DFT results

Q: What does DFT (r2SCAN) give for Al2Ga3As5 (C2/m, no. 12)?
A: The formation energy per atom is -0.12 eV atom⁻¹.

Q: What does DFT (r2SCAN) give for HfWTi2O8 (Cmmm)?
A: The formation energy per atom is -3.04 eV atom⁻¹.

Task: estimate the DFT (PBEsol) result for AlGa2As3 (F222, no. 22).
Answer: formation energy per atom -0.06 eV atom⁻¹

Q: What does hybrid DFT (HSE06) give for AlRbSbH (R3m, no. 160)?
A: The formation energy per atom is -0.42 eV atom⁻¹.

Q: What does SCAN+rVV10 give for LaGaSbBi (C2221, no. 20) (remark: doubtful: it includes the strain energy of another functional's geometry)?
A: The formation energy per atom is -0.72 eV atom⁻¹.

Task: estimate the r²SCAN+rVV10+SOC result for Hf4ZrS4Se6 (Cm) (remark: doubtful: it includes the strain energy of another functional's geometry).
Answer: formation energy per atom -1.68 eV atom⁻¹

Q: What does WC give for In2AsSb (Pmc21, no. 26) (remark: doubtful: it includes the strain energy of another functional's geometry)?
A: The formation energy per atom is -0.11 eV atom⁻¹.

Task: estimate the DFT (r2SCAN) result for Pb2BeMgP4 (I-4, no. 82).
Answer: formation energy per atom -0.14 eV atom⁻¹

Task: estimate the DFT (PBEsol) result for SnLaMg2Ge (I4mm, no. 107).
Answer: formation energy per atom -0.54 eV atom⁻¹

Q: What does rVV10 give for a two-dimensional structure of Bi2Eu3S4F4 (I4/mmm, no. 139) (1-layer slab)?
A: The formation energy per atom is -2.39 eV atom⁻¹.

Task: estimate the r²SCAN+SOC result for GaPdMg (Pnma, no. 62) (remark: doubtful: it includes the strain energy of another functional's geometry).
Answer: formation energy per atom -0.60 eV atom⁻¹

Q: What does DFT (r2SCAN) give for SrHN (Cmcm, no. 63)?
A: The formation energy per atom is -0.82 eV atom⁻¹.

Task: estimate the r²SCAN+D3(BJ) result for Ga2SeS (R3m, no. 160).
Answer: formation energy per atom -0.74 eV atom⁻¹

Q: What does PET-OMAD-S (machine-learned potential) give for Al2Cu4Rh4Nb3Ti3 (Fmm2, no. 42)?
A: The formation energy per atom is -0.33 eV atom⁻¹.

Q: What does DFT (r2SCAN) give for Y2GeAs (Cmcm, no. 63)?
A: The formation energy per atom is -1.40 eV atom⁻¹.

Q: What does SevenNet-0+D3(BJ) (machine-learned potential) give for HHgOF (Pmn21, no. 31)?
A: The formation energy per atom is -1.08 eV atom⁻¹.

Task: estimate the MACE-MPA-0 (machine-learned potential) result for GaRh6Sc5 (Immm, no. 71).
Answer: formation energy per atom -1.00 eV atom⁻¹

Q: What does DFT (LDA) give for PdCr2Te6 (P-31m, no. 162) (remark: doubtful: it includes the strain energy of another functional's geometry)?
A: The formation energy per atom is -0.11 eV atom⁻¹.

Q: What does hybrid DFT (HSE06) give for GaInCo4Y4 (C2, no. 5) (remark: doubtful)?
A: The formation energy per atom is -0.37 eV atom⁻¹.

Task: estimate the PET-OMat-S (machine-learned potential) result for FePt2 (P-62m).
Answer: formation energy per atom -0.20 eV atom⁻¹

Q: What does DFT (r2SCAN) give for BaLi2SiTe4 (I-42m, no. 121)?
A: The formation energy per atom is -1.06 eV atom⁻¹.

Q: What does DFT (PBEsol) give for Cu3Pt3Ag2 (R-3m, no. 166)?
A: The formation energy per atom is -0.02 eV atom⁻¹.

Task: estimate the SCAN+rVV10 result for a sheet of InGaSe2 (C2/m) (1 layer) (remark: doubtful: it includes the strain energy of another functional's geometry).
Answer: formation energy per atom -0.54 eV atom⁻¹

Q: What does DFT (r2SCAN) give for In8AuCu3 (P422, no. 89)?
A: The formation energy per atom is -0.07 eV atom⁻¹.

Q: What does DFT (PBEsol) give for Ag2In2GeO6 (C2/m)?
A: The formation energy per atom is -1.23 eV atom⁻¹.

Task: estimate the r²SCAN+rVV10 result for In2ZnLaMg (I-4m2, no. 119).
Answer: formation energy per atom -0.43 eV atom⁻¹

Task: estimate the DFT (PBEsol) result for YTaAl (P4/nmm).
Answer: formation energy per atom -0.19 eV atom⁻¹

Task: estimate the hybrid DFT (HSE06) result for Pd3Mg2As2 (C2/m, no. 12) (remark: doubtful: it includes the strain energy of another functional's geometry).
Answer: formation energy per atom -0.68 eV atom⁻¹

Q: What does DFT (PBEsol) give for VNiGe (P21/m)?
A: The formation energy per atom is -0.35 eV atom⁻¹.

Task: estimate the DFT (PBEsol) result for Li2MgZrSe4 (P2/m).
Answer: formation energy per atom -1.31 eV atom⁻¹

Task: estimate the OFR2 result for double perovskite AuAgCs2Cl6 (I4/mmm, no. 139) (remark: doubtful: it includes the strain energy of another functional's geometry).
Answer: formation energy per atom -1.22 eV atom⁻¹

Q: What does hybrid DFT (HSE06) give for TaTiSi (P4/mbm)?
A: The formation energy per atom is -0.74 eV atom⁻¹.